PBEsol on HSE06 geometries gives the Mn-H pair (Mn<sub>Ga</sub>–H<sub>i</sub>) in wurtzite gallium nitride (space group #186) (charge +1, spin 2, about Cs symmetry, nucleus: Ga with 4 N at 1.93 to 1.95 Å, 3.32 Å from the atom with the most spin, mean of 2 alike) a ⁶⁹Ga nuclear quadrupole coupling eQV_zz/h of -5.64 MHz and a spin density integrated over the atom's Voronoi cell of 0.014 electrons.
HSE predicts that the N-Li pair (N<sub>O</sub>–Li<sub>i</sub>) in beta-gallium(III) oxide (charge +1, spin 1/2, on the O site with 3 Ga at a mean 1.87 Å, about C1 symmetry, nucleus: Ga with 5 O at 1.94 to 2.13 Å and 1 N at 1.95 Å, 1.95 Å from the atom with the most spin) has a ⁶⁹Ga nuclear quadrupole coupling eQV_zz/h of -27.6 MHz, an asymmetry parameter η of 0.75, a spin density integrated over the atom's Voronoi cell of -0.004 electrons, a N<sub>s</sub>↑ − N<sub>s</sub>↓ in the atom's PAW sphere of -0.007 electrons, a l = 1 component of the spin population in the atom's PAW sphere of -0.007 electrons and a d-orbital spin population in the atom's PAW sphere of 0.004 electrons.